amorphous indium zinc oxide with an atomic In:Zn ratio of 5:1, In atom (with a share of the trapped electrons; neighbours O at 2.07, 2.15, 2.26, 2.33 and 2.37 Å; nearest metal In at 2.89 Å; 4.11 Å from the defect) at interstitial H (charge -1; as a hydroxyl; nearest metals In at 2.5 Å, In at 2.5 Å, In at 2.6 Å, In at 2.9 Å and In at 2.9 Å) by LAK on r²SCAN geometries (remark: such values missed their lab check, which had only other elements; a learned potential made the glass; the structure isn't a minimum in HSE06; it may ionize in a larger cell; metals trap two of the electrons, and in HSE06 such forms are almost never as stable as charge +1; includes a lasting rearrangement of the glass) -> C_Q(¹¹⁵In) 222 MHz, η (EFG) 0.74
amorphous indium zinc oxide with an atomic In:Zn ratio of 2:1, In atom (bonded to 5 O; 2.67 Å from the defect) at an O vacancy (charge 0; the missing O was bonded to 3 In and 1 Zn; nearest metals In at 1.7 Å, In at 2.2 Å, Zn at 2.3 Å, In at 2.7 Å and Zn at 3.4 Å) by LAK on r²SCAN geometries (remark: such values missed their lab check, which had only other elements; a learned potential made the glass; it may ionize in a larger cell) -> C_Q(¹¹⁵In) 211 MHz
amorphous mixed oxide of indium, gallium and zinc in the atomic proportions 3:2:1, In atom (bonded to 6 O; 3.45 Å from the defect) at an O vacancy holding one H (charge -1; as H on metal; the missing O was bonded to 2 In and 2 Ga; nearest metals Ga at 1.7 Å, Ga at 1.9 Å, In at 2.9 Å, In at 3.4 Å and In at 3.4 Å) by r2SCAN meta-GGA (remark: such values missed their lab check, which had only other elements; a learned potential made the glass; it may ionize in a larger cell; metals trap two of the electrons, and in HSE06 such forms are almost never as stable as charge +1; includes a lasting rearrangement of the glass) -> C_Q(¹¹⁵In) 106 MHz, η (EFG) 0.74
amorphous indium gallium oxide with an atomic In:Ga ratio of 3:1, In atom (bonded to 5 O at 2.04 to 2.44 Å), non-defective cell, melt-quench realization 8 by LAK on r²SCAN geometries (remark: such values missed their lab check, which had only other elements; a learned potential made the glass) -> C_Q(¹¹⁵In) 221 MHz
amorphous indium zinc oxide with an atomic In:Zn ratio of 1:3, In atom (bonded to 6 O at 2.12 to 2.43 Å), non-defective cell, melt-quench realization 5 by LAK on r²SCAN geometries (remark: such values missed their lab check, which had only other elements; a learned potential made the glass) -> C_Q(¹¹⁵In) 237 MHz
amorphous mixed oxide of indium, gallium and zinc in the atomic proportions 10:1:1, In atom (with a share of the trapped electrons; neighbours O at 2.04, 2.17, 2.27, 2.39 and 2.56 Å; nearest metal Ga at 2.90 Å; 1.94 Å from the defect) at an O vacancy (charge 0; the missing O was bonded to 3 In and 1 Ga; nearest metals Ga at 1.7 Å, In at 1.9 Å, In at 2.4 Å, In at 2.9 Å and In at 3.5 Å) by LAK on r²SCAN geometries (remark: such values missed their lab check, which had only other elements; a learned potential made the glass) -> C_Q(¹¹⁵In) -290 MHz, η (EFG) 0.38
amorphous indium gallium oxide with an atomic In:Ga ratio of 2:1, In atom (neighbours O at 2.06, 2.06, 2.07 and 2.17 Å; nearest metal Ga at 3.15 Å; 2.32 Å from the defect) at an O vacancy (charge +2; the missing O was bonded to 2 In and 1 Ga; nearest metals Ga at 2.0 Å, In at 2.3 Å, In at 2.6 Å, Ga at 2.9 Å and Ga at 3.7 Å) by HSE06 on r²SCAN geometries (remark: such values missed their lab check, which had only other elements; a learned potential made the glass) -> C_Q(¹¹⁵In) 229 MHz, η (EFG) 0.35
amorphous mixed oxide of indium, gallium and zinc in the atomic proportions 2:3:1, In atom (bonded to 6 O; 3.97 Å from the defect) at an O vacancy (charge +2; the missing O was bonded to 2 In and 2 Ga; nearest metals Ga at 2.2 Å, In at 2.4 Å, In at 2.5 Å, Ga at 3.0 Å and Ga at 3.3 Å) by r2SCAN meta-GGA (remark: such values missed their lab check, which had only other elements; a learned potential made the glass) -> C_Q(¹¹⁵In) -219 MHz, η (EFG) 0.18
amorphous indium zinc oxide with an atomic In:Zn ratio of 1:2, In atom (bonded to 5 O; to 6 O without the defect; 2.32 Å from the defect) at an O vacancy (charge +2; the missing O was bonded to 1 In and 3 Zn; nearest metals Zn at 1.9 Å, Zn at 2.3 Å, In at 2.3 Å, Zn at 2.6 Å and Zn at 2.9 Å) by LAK on r²SCAN geometries (remark: such values missed their lab check, which had only other elements; a learned potential made the glass) -> C_Q(¹¹⁵In) -147 MHz
amorphous mixed oxide of indium, gallium and zinc in the atomic proportions 2:1:3, In atom (bonded to 5 O; to 6 O without the defect; 3.39 Å from the defect) at interstitial H (charge -1; as a hydroxyl; nearest metals Zn at 2.3 Å, Zn at 2.4 Å, Zn at 2.5 Å, Zn at 2.6 Å and In at 2.8 Å) by r2SCAN meta-GGA (remark: such values missed their lab check, which had only other elements; a learned potential made the glass; metals trap two of the electrons, and in HSE06 such forms are almost never as stable as charge +1; includes a lasting rearrangement of the glass) -> C_Q(¹¹⁵In) 231 MHz, η (EFG) 0.57
amorphous-phase In2O3, In atom (neighbours O at 2.10, 2.10, 2.31, 2.32 and 2.48 Å; H at 1.85 Å; nearest metal In at 3.25 Å; 1.85 Å from the defect) at an O vacancy holding one H (charge +1; as H on metal; the missing O was bonded to 4 In; nearest metals In at 2.3 Å, In at 2.4 Å, In at 2.5 Å, In at 2.5 Å and In at 3.0 Å) by r2SCAN meta-GGA (remark: such values missed their lab check, which had only other elements; a learned potential made the glass; the sign means little, as η is near 1) -> C_Q(¹¹⁵In) 262 MHz, η (EFG) 0.90
amorphous mixed oxide of indium, gallium and zinc in the atomic proportions 3:1:1, In atom (bonded to 6 O; 3.85 Å from the defect) at interstitial H (charge +1; as a hydroxyl; nearest metals Ga at 2.4 Å, In at 2.6 Å, In at 2.7 Å, Zn at 2.8 Å and In at 3.0 Å) by r2SCAN meta-GGA (remark: such values missed their lab check, which had only other elements; a learned potential made the glass) -> C_Q(¹¹⁵In) 267 MHz, η (EFG) 0.79
amorphous indium zinc oxide with an atomic In:Zn ratio of 1:1, In atom (bonded to 6 O at 2.16 to 2.21 Å), non-defective cell, melt-quench realization 6 by r²SCAN with semicore states (remark: such values missed their lab check, which had only other elements; a learned potential made the glass) -> C_Q(¹¹⁵In) 200 MHz
amorphous indium gallium oxide with an atomic In:Ga ratio of 1:1, In atom (bonded to 6 O; 2.91 Å from the defect) at interstitial H (charge +1; as a hydroxyl; nearest metals Ga at 2.4 Å, Ga at 2.4 Å, In at 2.8 Å, In at 2.9 Å and Ga at 3.0 Å) by LAK on r²SCAN geometries (remark: such values missed their lab check, which had only other elements; a learned potential made the glass; includes a lasting rearrangement of the glass) -> C_Q(¹¹⁵In) 38 MHz
amorphous InGaZnO4 with a low mass density of 5.24 g cm⁻³, In atom (bonded to 4 O and 1 H; to 5 O without the defect; 1.84 Å from the defect) at an O vacancy holding two H (charge 0; as two H on metals; the missing O was bonded to 1 In, 1 Ga and 1 Zn; nearest metals Ga at 1.7 Å, Zn at 2.0 Å, In at 2.6 Å, Zn at 3.0 Å and In at 3.6 Å) by HSE06 on r²SCAN geometries (remark: such values missed their lab check, which had only other elements; a learned potential made the glass; includes a lasting rearrangement of the glass) -> C_Q(¹¹⁵In) -183 MHz
amorphous mixed oxide of indium, gallium and zinc in the atomic proportions 2:1:1, In atom (bonded to 6 O; 3.66 Å from the defect) at an O vacancy (charge 0; the missing O was bonded to 2 In, 1 Ga and 1 Zn; nearest metals Ga at 2.2 Å, Zn at 2.2 Å, In at 2.3 Å, In at 2.6 Å and In at 3.0 Å) by r2SCAN meta-GGA (remark: such values missed their lab check, which had only other elements; a learned potential made the glass; includes a lasting rearrangement of the glass) -> C_Q(¹¹⁵In) 198 MHz, η (EFG) 0.06
amorphous mixed oxide of indium, gallium and zinc in the atomic proportions 5:1:3, In atom (bonded to 5 O; 3.86 Å from the defect) at an O vacancy (charge +2; the missing O was bonded to 2 In and 1 Ga; nearest metals In at 1.4 Å, In at 2.5 Å, Zn at 2.9 Å, Ga at 3.0 Å and Zn at 3.3 Å) by HSE06 on r²SCAN geometries (remark: such values missed their lab check, which had only other elements; a learned potential made the glass; includes a lasting rearrangement of the glass) -> C_Q(¹¹⁵In) 264 MHz
amorphous indium zinc oxide with an atomic In:Zn ratio of 1:5, In atom (bonded to 4 O; 3.35 Å from the defect) at an O vacancy holding one H (charge +1; as H on metal; the missing O was bonded to 2 In and 1 Zn; nearest metals Zn at 2.0 Å, In at 2.1 Å, In at 2.5 Å, Zn at 2.8 Å and Zn at 3.2 Å) by LAK on r²SCAN geometries (remark: such values missed their lab check, which had only other elements; a learned potential made the glass) -> C_Q(¹¹⁵In) 197 MHz
amorphous mixed oxide of indium, gallium and zinc in the atomic proportions 3:1:2, In atom (bonded to 6 O; 2.61 Å from the defect) at interstitial H (charge -1; as a hydroxyl; nearest metals Ga at 2.3 Å, In at 2.6 Å, In at 2.8 Å, In at 2.8 Å and Ga at 3.0 Å) by LAK on r²SCAN geometries (remark: such values missed their lab check, which had only other elements; a learned potential made the glass; it may ionize in a larger cell; metals trap two of the electrons, and in HSE06 such forms are almost never as stable as charge +1) -> C_Q(¹¹⁵In) 153 MHz
amorphous mixed oxide of indium, gallium and zinc in the atomic proportions 4:1:1, In atom (bonded to 5 O; 3.96 Å from the defect) at interstitial H (charge -1; as a hydroxyl; nearest metals In at 2.5 Å, In at 2.7 Å, In at 2.8 Å, In at 3.2 Å and In at 3.3 Å) by HSE06 on r²SCAN geometries (remark: such values missed their lab check, which had only other elements; a learned potential made the glass; metals trap two of the electrons, and in HSE06 such forms are almost never as stable as charge +1; includes a lasting rearrangement of the glass) -> C_Q(¹¹⁵In) -328 MHz
amorphous mixed oxide of indium, gallium and zinc in the atomic proportions 2:1:2, In atom (bonded to 6 O; 2.64 Å from the defect) at interstitial H (charge +1; as a hydroxyl; nearest metals Zn at 2.5 Å, In at 2.6 Å, In at 2.7 Å, Zn at 2.9 Å and In at 3.1 Å) by LAK on r²SCAN geometries (remark: such values missed their lab check, which had only other elements; a learned potential made the glass) -> C_Q(¹¹⁵In) 91 MHz
amorphous mixed oxide of indium, gallium and zinc in the atomic proportions 1:3:6, In atom (bonded to 5 O; 3.57 Å from the defect) at an O vacancy holding one H (charge -1; as H on metal; the missing O was bonded to 3 In and 1 Zn; nearest metals In at 2.1 Å, Zn at 2.3 Å, In at 2.4 Å, In at 2.4 Å and In at 3.1 Å) by HSE06 on r²SCAN geometries (remark: such values missed their lab check, which had only other elements; a learned potential made the glass; it may ionize in a larger cell; metals trap two of the electrons, and in HSE06 such forms are almost never as stable as charge +1) -> C_Q(¹¹⁵In) -150 MHz
amorphous mixed oxide of indium, gallium and zinc in the atomic proportions 1:2:1, In atom (bonded to 5 O at 2.06 to 2.30 Å), non-defective cell, melt-quench realization 7 by LAK on r²SCAN geometries (remark: such values missed their lab check, which had only other elements; a learned potential made the glass) -> C_Q(¹¹⁵In) 231 MHz